Computed values

| Compound | Space group | Case | Method | Remark | Result |
|---|---|---|---|---|---|
| NiAlAsSe | R3m | - | r2SCAN meta-GGA | - | E_form -0.36 eV atom⁻¹ |
| Au1 In2 Ni2 | #156 | - | MACE-MPA-0 (machine-learned potential) | - | polycrystalline shear modulus in the Voigt-Reuss-Hill approximation 38.07 GPa; E_Hill 101.5 GPa; c11 148.0 GPa; c12 90.91 GPa; c13 58.84 GPa; c33 205.1 GPa |
| γ-Ge3N4 | #227 | under biaxial strain of -1.6% in the (110) plane | r2SCAN meta-GGA | - | computed band gap 2.47 eV |
| Co3 Ge2 Si1 Ti3 | #189 | -1% uniaxial strain parallel to [11-20] | DFT (PBEsol) | - | atomic volume 13.0 Å³/atom |
| ordered SnZnSe0.25S0.25Te1.5 | #2 | - | WC | - | DOS near EF (about ±0.4 eV) 0.259 states/eV per atom |
| Cr4PtPd2Ni3 | P4mm | - | DFT (PBEsol) | not the ground state | c13 194.8 GPa; c33 348.0 GPa; c44 140.5 GPa; ν_VRH 0.307; longitudinal sound speed in the polycrystalline material 6.088 km/s; polycrystalline transverse sound velocity 3.213 km/s |
| Sb3 Se4 | #166 | - | r2SCAN+D3(BJ) | - | atomic volume 27.0 Å³/atom |
| TaV2Ni6Mg3 | Cmmm | - | AM05 | - | DOS near EF (about ±0.4 eV) 0.789 states/eV per atom |
| Ge6 Pb1 Si1 | #82 | under biaxial strain of -2.25% in the (110) plane | WC | - | DOS near EF (about ±0.2 eV) 0.028 states/eV per atom |
| ordered In0.5Ga0.5Se0.125S0.125Te0.75 | #6 | - | r2SCAN meta-GGA | - | DOS near EF (about ±0.4 eV) 0.372 states/eV per atom |
| Co2 Fe1 In1 | #123 | - | LDA (VWN) | - | computed band gap 0.00 eV |
| BaGd2Se3 | P-3m1 | on the lattice of BaLa2Se3 | HSE06 hybrid DFT | - | computed band gap 0.00 eV |
| Sr3NiN2O | P4/mmm | - | M06-SX | - | net spin moment 0.00 Bohr magnetons per atom |
| Al1 Ga1 Hg1 Ni3 | #47 | ε_biax = +1% in the (001) plane, all other strains zero | DFT (PBEsol) | - | computed band gap 0.00 eV |
| Fe1 Ge2 Sc1 Ta1 | #12 | - | r2SCAN meta-GGA | - | ⟨d⟩ from the Ta site to its 6 NNs 2.780 Å |
| As6 Ga1 In6 Sb1 | #160 | under biaxial strain of +2.4% in the (0001) plane | BEEF-vdW | - | atomic volume 31.5 Å³/atom |